First-principles data

Task: estimate the PBE0-D3(BJ)//ωB97X-D3(BJ) result for the product complex of the gas-phase protolysis Rh(Me-amd)(CO)2 + HCOOH → Rh(HCOO)(CO)2 + HMe-amd (singlet; HMe-amd: N,N'-dimethylacetamidine, Me-amd: N,N'-dimethylacetamidinate) (remark: not checked against measurements).
Answer: enthalpy relative to the separated reactants at 298 K -94.9 kJ/mol

Task: estimate the PW6B95-D3(BJ)//ωB97X-D3(BJ) result for the product complex in the NbBr4 + SiH3Br abstraction channel of the gas-phase NbBr5 + SiH3 reaction (spin-1/2 state) (remark: not checked against measurements).
Answer: enthalpy relative to the separated reactants at 298 K -194.7 kJ/mol